## Ba2Si (No. 225), biaxially strained by -0.75% in the (001) plane
PBE results
elastic strain energy: 0.825 meV/atom
average of the two in-plane principal stresses (tension taken as positive): -0.397 GPa

## AuCuMn2Sb2 (No. 8), [001] axis strained uniaxially by +1%
MACE-MPA-0 (machine-learned potential) results
elastic strain energy: 0.323 meV/atom
applied uniaxial stress (σ > 0 for tension): 0.497 GPa

## Cl5INa6 (No. 65), +1.5% biaxial (001) strain at constant perpendicular cell length
PBEsol results
elastic strain energy: 1.157 meV/atom
average of the two in-plane principal stresses (tension taken as positive): 0.817 GPa

## Sr2HfTiO6 (I4/m), +0.75% biaxial strain in the (001) plane
MACE-MPA-0+D3(BJ) (machine-learned potential) results
elastic strain energy: 1.381 meV/atom
average of the two in-plane principal stresses (tension taken as positive): 2.244 GPa

## O3PbTi (No. 99), +3.6% biaxial (001) strain at constant perpendicular cell length
r²SCAN results
elastic strain energy: 31.18 meV/atom
average of the two in-plane principal stresses (tension taken as positive): 10.16 GPa

## MoSTe (No. 160), +2.4% biaxial (0001) strain at constant perpendicular cell length
PBE+D3(BJ) results
elastic strain energy: 15.39 meV/atom
average of the two in-plane principal stresses (tension taken as positive): 4.795 GPa

## Al5P2As3 (I-4m2), +2% uniaxial strain along [100]
PBEsol results
elastic strain energy: 2.916 meV/atom
applied uniaxial stress (σ > 0 for tension): 2.148 GPa

## As6In10P3Sb (No. 1), [001]–[100] shear strain: +3%
SevenNet-l3i5 (machine-learned potential) results
elastic strain energy: 2.309 meV/atom
shear stress: 0.845 GPa

## HfZrTi2Se8 (Pmm2), +1% biaxial strain in the (001) plane
CHGNet 0.3.0 (machine-learned potential) results
elastic strain energy: 1.728 meV/atom
average of the two in-plane principal stresses (tension taken as positive): 1.047 GPa

## C2SiTa (No. 156), +4.5% biaxial (0001) strain at constant perpendicular cell length
MACE-MPA-0 (machine-learned potential) results
elastic strain energy: 53.26 meV/atom
average of the two in-plane principal stresses (tension taken as positive): 13.56 GPa

## Mg4SeTe3 (No. 156), biaxially strained by -0.75% in the (0001) plane
vdW-DF-cx results
elastic strain energy: 0.694 meV/atom
average of the two in-plane principal stresses (tension taken as positive): -0.460 GPa

## R8 Si, biaxially strained by +1% in the (0001) plane
PBEsol results
elastic strain energy: 2.299 meV/atom
average of the two in-plane principal stresses (tension taken as positive): 1.984 GPa

## Cs2InSbBr6 (Fm-3m), -1% biaxial strain in the (111) plane
PET-OMat-S (machine-learned potential) results
elastic strain energy: 0.163 meV/atom
average of the two in-plane principal stresses (tension taken as positive): -0.056 GPa

## InAuS3 (Cc), +1.5% biaxial strain in the (001) plane, other dimensions held
PBEsol results
elastic strain energy: 1.251 meV/atom
average of the two in-plane principal stresses (tension taken as positive): 0.802 GPa

## CdO4Zn3 (No. 156), biaxially strained by +0.75% in the (0001) plane
MACE-MPA-0 (machine-learned potential) results
elastic strain energy: 0.783 meV/atom
average of the two in-plane principal stresses (tension taken as positive): 1.228 GPa

## AlAs2Li3Mo2O14 (No. 2), [001] axis strained uniaxially by -1.2%
PBE results
elastic strain energy: 0.689 meV/atom
applied uniaxial stress (σ > 0 for tension): -1.317 GPa